O_N near the Al2O3/GaN(0001) interface, GaN side of interface 2, the N-face (000-1) of GaN facing Al2O3, 3.5 Å in, 4 Ga neighbours by r2SCAN (remark: one site in one model; shallow levels aren't counted) → stable charge across the gap of GaN 1 e
an N vacancy with added S near the interface of Si3N4 on the polar faces of GaN, 1.2 Å into the amorphous Si3N4 from interface 1, the Ga face, (0001), of GaN against Si3N4 by HISS (remark: one site in one model; shallow levels aren't counted) → stable charge across the gap of GaN 1 e